Computed values

Formula, Symmetry, Theory, ħω_p of the lowest plasmon (most conductive polarisation or polarisation average) [eV]
triclinic Zr7N8, P-1, "r2SCAN+rVV10, for the best-conducting or the mean polarisation", 2.36